Mo (Im-3m), H-H pair (interstitial H), 108-site supercell, 3.69 Å apart, sharing no host neighbours, each H beside 4 Mo by r2SCAN => relaxation volume change ΔV_rel on pairing 0.0 Å3, largest shift in position of any host atom 0.08 Å, partial charge on hydrogen from Bader analysis -0.53 e, minimum H-Mo distance 1.84 Å
RuAl (ruthenium aluminide) (Pm-3m), Ti_Al + O_i defect complex, CsCl structure type, 108-site supercell model, r = 1.92 Å, zero common host neighbors, O next to 1 Al by r2SCAN => relaxation volume change ΔV_rel on pairing 0.4 Å3, largest shift in position of any host atom 0.42 Å, partial charge on titanium from Bader analysis 1.48 e, minimum Ti-Ru distance 2.49 Å, offset Δr(Ti) from the lattice site 0.29 Å, partial charge on oxygen from Bader analysis -1.29 e
Ru (ruthenium) (P63/mmc), B_i-O_i defect pair, 96-site supercell, B–O distance 2.44 Å, 2 shared host neighbors, B coordinated by 6 Ru and O by 4 Ru by r2SCAN => relaxation volume change ΔV_rel on pairing -0.3 Å3, largest shift in position of any host atom 0.40 Å, partial charge on boron from Bader analysis -0.02 e, minimum B-Ru distance 2.00 Å, partial charge on oxygen from Bader analysis -0.95 e, minimum O-Ru distance 1.86 Å